r2SCAN+D3(BJ)-ATM+SOC predicts that a two-dimensional crystal of Sn2Se3Te (space group No. 6) (1 layer) (remark: doubtful) has an electron affinity of 5.5 eV.
SCAN gives the (11-20) PbSnTe2 surface (space group No. 166) (9.0 Å film) an electron affinity of 3.9 eV.
hybrid DFT (HSE06) gives the (010) CaSn2Se3 surface (space group No. 12) (19.0 Å film) an electron affinity of 4.3 eV.
DFT (r2SCAN) gives the (100) surface of tetragonal TlS (space group I4/mcm) (11.5 Å film) an electron affinity of 4.6 eV.